Computed values

1. unpassivated germanium (100) in the p(2×2) tilted-dimer structure, surface Ge atom (bonded to 4 Ge, and to Ti of the adsorbate; 1.7 Å below the adsorbate-free surface's top heavy atom) beside the adsorbed product of the step TiCl4 → TiCl3* + Cl*, coverage 0.78 per nm²: PBEsol ΔSCF on r2SCAN+rVV10 geometries (remark: its lab check passed, but had no case like this; a 3p hole stands in for the 3d one; the product may have lower forms) Ge 3d5/2 core-level binding energy (CLBE, from the surface's pre-adsorption vacuum level, aligned to one measured peak) 33.81 eV, Ge 3d5/2 BE shift from the substrate signal -0.01 eV